Simulation summary

[r2SCAN] single O2 molecule in an interstitial position in amorphous 1:2 In-Ga oxide, charge -2, as a peroxide ion, with O bonded to Ga at 1.97 Å, Ga at 2.22 Å, and O bonded to Ga at 2.05 Å, In at 2.35 Å (remark: a learned potential made the glass): O–O bond distance = 1.463 angstrom, highest harmonic vibrational frequency of the defect atoms (host fixed) = 907 cm^-1, average Bader charge of those O atoms = -0.72 e